At the r²SCAN+rVV10 level, wz-AlN with a cation-site Sc concentration of 41.7% (σ = 0, Al28Sc20N48 SQS (one configuration), homogeneous P reversal, wurtzite → h-BN-like → inverted wurtzite) (remark: not checked against measurements; probably an upper bound) shows a ferroelectric switching barrier of 44.7 meV per formula unit.